With r2SCAN+rVV10, we obtain for a freestanding rutile-type GeO2 (P42/mnm) nanosheet with (101) faces and a thickness of 6 cation layers (2×1 supercell, 2 NH3 adsorbed on each surface per 46 Å² cell) (remark: not checked against measurements) a surface stress component parallel to the 8.81 Å lattice vector (positive = tensile) of 0.84 N/m, a surface stress component perpendicular to the 8.81 Å axis (positive in tension) of 1.20 N/m and an absolute shear surface stress along the 8.81 Å lattice vector of 0.01 N/m.